Computed values

| formula | symmetry | method | V/N [Å³/atom] |
|---|---|---|---|
| Sn2Si3C5 | Cm | PBE | 12.6 |